DFT results

formula & symmetry & theory & result \\
\hline
Ba₃Bi(BO₃)₃ & R3̄ & r²SCAN & ⟨V_Bader⟩(Ba) 23.7 Å3; ⟨V_Bader⟩(Bi) 17.8 Å3; ⟨V_Bader⟩(B) 1.6 Å3; ⟨V_Bader⟩(O) 15.7 Å3 \\
Ca₂YTaN₄ & P2/m & r²SCAN & ⟨V_Bader⟩(Ca) 11.8 Å3; ⟨V_Bader⟩(Y) 12.2 Å3; ⟨V_Bader⟩(Ta) 10.6 Å3; ⟨V_Bader⟩(N) 15.1 Å3 \\
BaCuGa & P213 & r²SCAN & ⟨V_Bader⟩(Ba) 29.1 Å3; ⟨V_Bader⟩(Cu) 22.2 Å3; ⟨V_Bader⟩(Ga) 25.6 Å3 \\
Pd₈Ga₂Se & C2/m & r²SCAN & ⟨V_Bader⟩(Pd) 16.3 Å3; ⟨V_Bader⟩(Ga) 11.1 Å3; ⟨V_Bader⟩(Se) 15.7 Å3 \\
PbBiFeTiO₆ & Imm2 & r2SCAN+U & ⟨V_Bader⟩(Pb) 20.0 Å3; ⟨V_Bader⟩(Bi) 19.0 Å3; ⟨V_Bader⟩(Fe) 8.5 Å3; ⟨V_Bader⟩(Ti) 7.2 Å3; ⟨V_Bader⟩(O) 13.1 Å3 \\
Pb₄HgF₁₀ & R3̄m & r²SCAN & ⟨V_Bader⟩(Pb) 20.8 Å3; ⟨V_Bader⟩(Hg) 18.1 Å3; ⟨V_Bader⟩(F) 14.6 Å3 \\
CaPdAu₁₁ & C2/m & r²SCAN & ⟨V_Bader⟩(Ca) 14.2 Å3; ⟨V_Bader⟩(Pd) 15.8 Å3; ⟨V_Bader⟩(Au) 19.7 Å3 \\
Sr3Pt2Au & Cmmm & r²SCAN & ⟨V_Bader⟩(Sr) 18.2 Å3; ⟨V_Bader⟩(Pt) 33.0 Å3; ⟨V_Bader⟩(Au) 32.2 Å3 \\